Computed values

We ran DD-PBE0 on HSE06 geometries on the niobium–lanthanum complex ($\mathrm{Nb_{Zr}}$–$\mathrm{La_{Zr}}$) in m-ZrO$_2$ (charge +1, spin 1/2, about C1 symmetry, nucleus: Zr with 7 O at 2.01 to 2.50 Å, 2.21 Å from the atom with the most spin) (remark: a lower, rearranged state exists) and found that its C$_Q$(⁹¹Zr) is -54.5 MHz and its spin-up minus spin-down electron count in the atom's Voronoi cell is -0.015 electrons.